Formula & Symmetry & Theory & Result \\
\hline
tetragonal O4SnTi & P-42_1m & derived from HSE06, and from the study of self-trapping (r2SCAN, with the carrier's self-interaction removed), with any spin-orbit correction & calculated Eg (incl. any SOC shift) − small electron polaron level depth 2.60 eV \\
α-CoSn3 & - & r2SCAN+rVV10 & particle elongation (Gibbs–Wulff construction) 1.05; flatness of the crystal's equilibrium form 1.27; fraction of the Wulff shape covered by the predominant {hkl} family 21 %; weighted surface energy γ̄ (Wulff shape) 0.894 J m⁻²; formation energy of a 5-nanometer particle 0.186 eV atom⁻¹; ECS sphericity 0.94 \\
hexagonal Ga3Ta2Zr3 & P6_3/mcm & r2SCAN+rVV10 & B0 148 GPa \\
monoclinic O2Zr5 & C2/c & PBEsol & formation energy from the elements -1.7 eV atom⁻¹ \\